Calculated properties

tetragonal Nb<sub>5</sub>Mn<sub>4</sub>Co (P4/mmm) by r2SCAN => electronic density of states near the Fermi level (within about 0.2 eV) 0.353 states/eV per atom, DOS spin polarization near E<sub>F</sub> 20.57 %, max. atomic spin moment m<sub>s</sub> 1.614 Bohr magnetons
hexagonal MoCo<sub>3</sub>B<sub>2</sub> (P6/mmm), in the NbCo<sub>3</sub>B<sub>2</sub> lattice by vdW-DF2 (remark: doubtful) => electronic density of states near the Fermi level (within about 0.2 eV) 0.893 states/eV per atom
cubic Rb<sub>2</sub>AuNiF<sub>6</sub> (Fm-3m), in the Rb<sub>2</sub>AgNiF<sub>6</sub> lattice by r2SCAN => electronic density of states near the Fermi level (within about 0.2 eV) 0.159 states/eV per atom, DOS spin polarization near E<sub>F</sub> 100 %, max. atomic spin moment m<sub>s</sub> 1.479 Bohr magnetons
cubic KFeO<sub>3</sub> (Pm-3m), in the KOsO<sub>3</sub> lattice by rev-vdW-DF2 => electronic density of states near the Fermi level (within about 0.2 eV) 0.399 states/eV per atom, DOS spin polarization near E<sub>F</sub> -54.12 %, max. atomic spin moment m<sub>s</sub> 2.745 Bohr magnetons
tetragonal Ag<sub>3</sub>In<sub>2</sub>Sn<sub>2</sub> (I4mm), biaxially strained by +2% in the (001) plane by PBEsol => electronic density of states near the Fermi level (within about 0.2 eV) 0.343 states/eV per atom, E(ε) − E(0) 1.280 meV per atom, mean biaxial stress (tension positive) 0.550 GPa
trigonal HfTaVN<sub>3</sub> (P3m1), in the HfTaNbN<sub>3</sub> lattice by WC => electronic density of states near the Fermi level (within about 0.2 eV) 0.620 states/eV per atom
rhombohedral CuIn<sub>2</sub>Bi (R3m), P = 6 GPa by WC => electronic density of states near the Fermi level (within about 0.2 eV) 0.406 states/eV per atom, average Fermi velocity 9.634 10⁵ m/s
Pt8Al (I4/mmm) by PBEsol => electronic density of states near the Fermi level (within about 0.2 eV) 0.909 states/eV per atom
WCu7 (Fm-3m) by r2SCAN (remark: doubtful: a missing or small moment may come from starting with too little spin, or none) => electronic density of states near the Fermi level (within about 0.2 eV) 0.960 states/eV per atom
tetragonal MgPd<sub>5</sub>AlGa (I4mm) by AM05 => electronic density of states near the Fermi level (within about 0.2 eV) 0.346 states/eV per atom
tetragonal CuFeBi (P4/nmm), uniaxially strained by +1.6% along [001] by HISS => electronic density of states near the Fermi level (within about 0.2 eV) 0.214 states/eV per atom, DOS spin polarization near E<sub>F</sub> 20.50 %, max. atomic spin moment m<sub>s</sub> 3.053 Bohr magnetons
monoclinic HfWSe<sub>4</sub> (P2/m) by r²SCAN+rVV10 => electronic density of states near the Fermi level (within about 0.2 eV) 0.512 states/eV per atom
VNb (Pmm2) by r2SCAN => electronic density of states near the Fermi level (within about 0.2 eV) 1.529 states/eV per atom
HgScAu (P-62m) by r²SCAN-L => electronic density of states near the Fermi level (within about 0.2 eV) 0.727 states/eV per atom
tetragonal IrCoIn<sub>2</sub> (P4/mmm) by WC => electronic density of states near the Fermi level (within about 0.2 eV) 0.398 states/eV per atom, average Fermi velocity 4.826 10⁵ m/s, DOS spin polarization near E<sub>F</sub> 16.60 %, max. atomic spin moment m<sub>s</sub> 0.666 Bohr magnetons
tetragonal Zr<sub>2</sub>Si (I4/mcm), uniaxially strained by -0.75% along [001] by HSE06 => electronic density of states near the Fermi level (within about 0.2 eV) 0.256 states/eV per atom
orthorhombic TiTaCr<sub>2</sub>N<sub>4</sub> (Pmm2), P = 4.5 GPa by mBEEF (remark: doubtful) => electronic density of states near the Fermi level (within about 0.2 eV) 0.400 states/eV per atom, DOS spin polarization near E<sub>F</sub> 2.75 %, max. atomic spin moment m<sub>s</sub> 2.626 Bohr magnetons
hexagonal Hf<sub>2</sub>Si (P-62m) by LDA => electronic density of states near the Fermi level (within about 0.2 eV) 0.486 states/eV per atom, relative energy E<sub>rel</sub> (reference: I4/mcm structure) 76.35 meV per atom
orthorhombic WAu<sub>5</sub> (Cmmm) by HSE06 => electronic density of states near the Fermi level (within about 0.2 eV) 0.454 states/eV per atom
hexagonal Pd<sub>2</sub>Au<sub>3</sub>CuIn<sub>3</sub> (P-62m), P = 5 GPa by r2SCAN => electronic density of states near the Fermi level (within about 0.2 eV) 0.288 states/eV per atom
Y5N (R-3m) by r²SCAN+SOC => electronic density of states near the Fermi level (within about 0.2 eV) 1.004 states/eV per atom
rhombohedral Mg<sub>4</sub>PdHg<sub>2</sub> (R-3m) by MS2 => electronic density of states near the Fermi level (within about 0.2 eV) 0.304 states/eV per atom
cubic NiInSn (F-43m) by r2SCAN => electronic density of states near the Fermi level (within about 0.2 eV) 0.343 states/eV per atom, average Fermi velocity 10.02 10⁵ m/s, Hill shear modulus 44.92 GPa, Young's modulus (Voigt–Reuss–Hill average) 116.6 GPa, elastic stiffness c11 162.0 GPa, elastic stiffness c12 63.45 GPa
orthorhombic CoPt<sub>3</sub>Ni<sub>2</sub>V<sub>3</sub> (Imm2) by r2SCAN => electronic density of states near the Fermi level (within about 0.2 eV) 1.369 states/eV per atom
monoclinic TiPd<sub>2</sub>Ag<sub>4</sub> (C2/m), uniaxially strained by +1% along [010] by BLYP => electronic density of states near the Fermi level (within about 0.2 eV) 0.472 states/eV per atom
tetragonal PbSi<sub>3</sub> (P-4m2) by r²SCAN+SOC => electronic density of states near the Fermi level (within about 0.2 eV) 0.042 states/eV per atom
Zr2PtNi (Amm2) by LAK => electronic density of states near the Fermi level (within about 0.2 eV) 0.503 states/eV per atom, average Fermi velocity 3.959 10⁵ m/s
monoclinic Ag<sub>2</sub>In<sub>3</sub>Sn (C2/m) by PBEsol => electronic density of states near the Fermi level (within about 0.2 eV) 0.411 states/eV per atom
orthorhombic Hf<sub>3</sub>Ga<sub>5</sub> (Pmmm) by HSE06 => electronic density of states near the Fermi level (within about 0.2 eV) 0.338 states/eV per atom
tetragonal CaLiGa<sub>3</sub> (I-4m2) by HSE06 => electronic density of states near the Fermi level (within about 0.2 eV) 0.337 states/eV per atom, Hill shear modulus 31.44 GPa, Young's modulus (Voigt–Reuss–Hill average) 77.89 GPa, elastic stiffness c11 92.19 GPa, elastic stiffness c12 17.27 GPa, elastic stiffness c13 35.72 GPa
tetragonal Sr<sub>2</sub>ZrTaO<sub>6</sub> (I4/m) by r2SCAN => electronic density of states near the Fermi level (within about 0.2 eV) 0.216 states/eV per atom
tetragonal BaMg<sub>2</sub>LaFe (P4/mmm), biaxially strained by +1% in the (001) plane by PBEsol => electronic density of states near the Fermi level (within about 0.2 eV) 0.933 states/eV per atom, E(ε) − E(0) 1.174 meV per atom, mean biaxial stress (tension positive) 0.667 GPa